Simulation summary

Q: What does PET-MAD-S 1.6 (machine-learned potential) give for Ta$_6$SnAu (space group Pm$\bar{3}$, cubic)?
A: The mixing energy relative to Ta$_3$Sn and Ta$_3$Au in the Pm$\bar{3}$n structure is 18.66 meV per atom.